First-principles data

Formula	Symmetry	Functional	ΔE$_{f}$ [eV atom⁻¹]
InGa$_{2}$AlS$_{6}$	R3	PBE+D3(BJ)	-0.83